DFT results

Li3Y2Co9O18 (C2/m), species: O2, start: crystal by DFT (r2SCAN) (remark: the crystal is unstable) → ΔE for O2 release 1.24 eV per molecule